Simulation summary

| crystal | case | functional | remark | thermodynamic threshold energy at 0 K [eV] |
|---|---|---|---|---|
| gas-phase electron collision with CH2=CF that yields a singly charged atomic hydrogen cation, neutral C2HF and 2 free electrons | parent molecule: 1-fluorovinyl radical | B2GP-PLYP-D3(BJ)//ωB97X-D3(BJ) | not checked against measurements | 15.68 |
| the gas-phase ion-pair formation e⁻ + CF3CF2CHF2 → n-C3F7⁺ + H⁻ + e⁻ | parent molecule: 1,1,1,2,2,3,3-heptafluoropropane | PBE0-D3(BJ)//ωB97X-D3(BJ) | not checked against measurements | 12.73 |
| gas-phase dissociative electron attachment e⁻ + HfMeCl3 → HfMeCl2⁻ + Cl | - | CCSD(T)//ωB97X-D3(BJ) | not checked against measurements | 4.21 |
| MoCl + O⁺ + 2e⁻ channel in the electron ionization of gas-phase MoOCl | - | r2SCAN-D4//ωB97X-D3(BJ) | not checked against measurements | 19.98 |
| gas-phase ion-pair formation e⁻ + Nb(NtBu)(NEt2) → Nb(NEt2)⁺ (rearranged) + NtBu⁻ + e⁻ | - | r2SCAN-D4//ωB97X-D3(BJ) | not checked against measurements; a ground state's spin is unsure | 10.41 |
| CI3 + Cl⁺ + 2e⁻ channel in the electron ionization of gas-phase CClI3 | - | PBE0-D3(BJ)//ωB97X-D3(BJ) | - | 15.68 |
| the gas-phase dissociative ionization e⁻ + TiCl3(OPh) → TiCl2(OPh)⁺ + Cl + 2 e⁻ | - | PBE0-D3(BJ)//ωB97X-D3(BJ) | not checked against measurements; a ground state's spin is unsure | 11.94 |
| electron-impact ion-pair formation from gas-phase CBr3I giving CBr3⁺ and I⁻ | - | ωB97M-V//ωB97X-D3(BJ) | not checked against measurements | 6.46 |
| gas-phase dissociative electron attachment e⁻ + CF3COMe → CF3C(O)CH2 + H⁻ | parent molecule: 1,1,1-trifluoroacetone | B2GP-PLYP-D3(BJ)//ωB97X-D3(BJ) | not checked against measurements | 3.54 |
| gas-phase dissociative electron attachment e⁻ + RhCp(CO)(PH3) → Rh(CO)(PH3) + Cp⁻ | - | r2SCAN-D4//ωB97X-D3(BJ) | not checked against measurements | 1.98 |
| the gas-phase ion-pair formation e⁻ + NbBr3 → NbBr2⁺ + Br⁻ + e⁻ | - | CCSD(T)//ωB97X-D3(BJ) | not checked against measurements | 8.32 |
| gas-phase dissociative ionization e⁻ + InCl2(SMe) → InCl(SMe) + Cl⁺ + 2 e⁻ | - | CCSD(T)//ωB97X-D3(BJ) | not checked against measurements | 16.68 |
| Cl atom elimination from LaCl3(AsH3) upon gas-phase electron capture to leave the LaCl2(AsH3)⁻ anion | - | PBE0-D3(BJ)//ωB97X-D3(BJ) | not checked against measurements; a ground state's spin is unsure | 4.27 |
| gas-phase dissociative ionization e⁻ + YMe2(OH) → YMe2⁺ + OH + 2 e⁻ | - | B2GP-PLYP-D3(BJ)//ωB97X-D3(BJ) | not checked against measurements | 11.16 |
| gas-phase ion-pair formation e⁻ + InMe2(AsH3) → InMe(AsH3)⁺ + CH3⁻ + e⁻ | - | B2GP-PLYP-D3(BJ)//ωB97X-D3(BJ) | not checked against measurements | 7.96 |
| SiFCl + Cl⁻ channel of DEA to gaseous SiFCl2 | - | r2SCAN-D4//ωB97X-D3(BJ) | not checked against measurements | -0.49 |
| gas-phase dissociative ionization e⁻ + InMe2(CH2tBu) → InMe2⁺ + CH2tBu + 2 e⁻ | - | r2SCAN-D4//ωB97X-D3(BJ) | not checked against measurements | 8.21 |
| the gas-phase dissociative ionization e⁻ + HfCp2(NH2) → HfCp2 + NH2⁺ + 2 e⁻ | - | B2GP-PLYP-D3(BJ)//ωB97X-D3(BJ) | not checked against measurements; a ground state's spin is unsure | 15.69 |
| ionizing electron–SiH(CF3) collision producing SiH + CF3⁺ + 2e in the gas phase | - | PBE0-D3(BJ)//ωB97X-D3(BJ) | not checked against measurements | 11.93 |
| gas-phase ion-pair process e⁻ + PH2(NCO) → PH2⁺ + NCO⁻ + e⁻ | - | ωB97M-V//ωB97X-D3(BJ) | not checked against measurements | 9.79 |
| gas-phase dissociative electron attachment e⁻ + InMe2(NHMe) → InMe2 + NHMe⁻ | - | r2SCAN-D4//ωB97X-D3(BJ) | not checked against measurements | 2.43 |
| the gas-phase dissociative electron attachment e⁻ + HfF4(NMe3) → HfF3(NMe3)⁻ + F | - | ωB97M-V//ωB97X-D3(BJ) | not checked against measurements | 6.61 |
| electron-impact cracking of RhFCl gas to RhCl⁺ + F + 2e⁻ | - | CCSD(T)//ωB97X-D3(BJ) | not checked against measurements | 13.00 |
| gas-phase ion-pair formation e⁻ + Zr(MeCp)2Me → Zr(MeCp)Me⁺ + MeCp⁻ + e⁻ | - | ωB97M-V//ωB97X-D3(BJ) | not checked against measurements | 8.76 |